DFT results

formula	symmetry	theory	remark	ω_max(Γ) [1/cm]
Nb5CN4	R-3m	PET-MAD-S 1.6 (machine-learned potential)	without LO-TO splitting	620